{"formula": "TaBa3As3O", "sg": "Pnma, orthorhombic", "xc": "hybrid DFT (HSE06)", "computed bandgap [eV]": 1.64}
{"formula": "Zn2CdMgS4", "sg": "I-42m, tetragonal", "xc": "r2SCAN+rVV10", "D_calc [g/cm3]": 3.84, "energy relative to the most stable decomposition products [meV atom⁻¹]": 31, "cohesive energy of the solid [eV/atom]": 3.42}
{"formula": "GaZn2O2N", "sg": "P6_3mc, hexagonal", "case": "gap: HSE06, wavelength: 589, thickness: 500", "xc": "r2SCAN with independent particles and HSE06's gap", "polarization anisotropy of the absorption onset [eV]": 0.20, "optical absorption coefficient α at 589 nm [per μm]": 0.00, "photovoltaic efficiency limit for an absorber thickness of 500 nm [%]": 12.5, "ion-clamped dielectric constant within the independent-particle approximation (IPA)": 4.22}
{"formula": "YMnIr", "sg": "Pnma", "xc": "r2SCAN+rVV10", "formation energy from the elements [eV/atom]": -0.69}
{"formula": "BeCdS2", "sg": "Pna2_1, orthorhombic", "xc": "DFT (r2SCAN)", "ε_∞ (r2SCAN)": 5.32}
{"formula": "Zr3N", "sg": "R-3c, rhombohedral", "xc": "r2SCAN-L", "magnetic moment [μB per atom]": 0.00}
{"formula": "Mg7PdMo16O32", "sg": "I-42m", "xc": "r2SCAN+U", "formation energy from the elements [eV/atom]": -2.14}
{"formula": "LiHf2N3", "sg": "Cmcm", "xc": "hybrid DFT (HSE06)", "computed bandgap [eV]": 1.54}
{"formula": "ZnV3O13P3", "sg": "P2_1, monoclinic", "xc": "r2SCAN+U", "average volume per atom [Å³ per atom]": 12.0}
{"formula": "SrMgF4", "sg": "Cmc21", "measured": "SrMgF4 (Cmcm): density 3.9 g/cm³ (X-ray density, X-ray powder diffraction)", "xc": "DFT (r2SCAN)", "D_calc [g/cm3]": 3.94, "energy relative to the most stable decomposition products [meV atom⁻¹]": 18, "cohesive energy of the solid [eV/atom]": 5.18}
{"formula": "Ti47In16Sb", "sg": "Cm", "xc": "DFT (r2SCAN)", "remark": "the magnetic order is undecided", "magnetic moment [μB per atom]": 0.03}
{"formula": "Sr8HfZr7O24", "sg": "P-1", "xc": "r2SCAN0", "formation energy from the elements [eV/atom]": -3.65}